At the HSE06 level, AgTa [Pm-3m] shows a calculated band gap of 0.00 eV.
According to HSE06, a neutral vacancy on the tungsten sublattice (V_{W}) (site 3 of 3) in MoW₃O₈ [Cm] (36-atom simulation cell, with respect to the elemental phases) (remark: doubtful: it includes the strain energy of another functional's geometry) has a ΔEf of 0.30 eV.
According to r²SCAN+SOC, a neutral La-on-In antisite in La6In2O [Fm-3m] (36-atom cell, from the pure elements) has a ΔEf of 2.43 eV.
According to PET-OMat-S (machine-learned potential), manganese substituting for vanadium (Mn_{V}) in Ru₃V₂ [I4/mmm] (on 1 of 10 sublattice sites) has an energy of substitution of 0.63 eV.
According to LDA, the (100) surface of SrHfPt [P4/nmm] (9.3 Å film) has an electronic DOS in a window of about ±0.2 eV centered on the Fermi energy of 1.209 states/eV per atom.
According to r2SCAN, Fe substituting for Ti in Ti3Pt [Pm-3n] (1 in 24) has a spin polarisation near the Fermi level of 1.91 %, a cell spin magnetic moment of 0.340 μB and a max. atomic spin moment ms of 2.584 μB.
According to PET-OMAD-S (machine-learned potential), Mo3GeSi5 [Imm2] has a volume per atom of 13.5 Å3/atom.
At the HISS level, ScY₂Ge₂ [P4/mbm] shows a calculated band gap of 0.00 eV.